* an extra H atom in amorphous Ta50C25N25, in one cell, at the most stable site, with nearby atoms Ta 1.95, Ta 1.96, C 2.51 Å away, without zero-point energy: DFT (r2SCAN) (remark: not checked against measurements; a learned potential made the glass) incorporation energy per atom at the most stable site (H2 gas reference) -0.33 eV